DFT results

Task: estimate the PET-OMat-S (machine-learned potential) result for Ti₃SiO₈ in No. 10 (ε_biax = -1.2% in the (001) plane).
Answer: atomic volume 9.9 A^3/atom

Task: estimate the PET-OMat-S (machine-learned potential) result for SnHfPb₂O₆ in No. 25 (ε_biax = +2% in the (010) plane).
Answer: elastic strain energy 7.905 meV per atom and average in-plane stress (σxx + σyy)/2 (tensile > 0) 4.151 GPa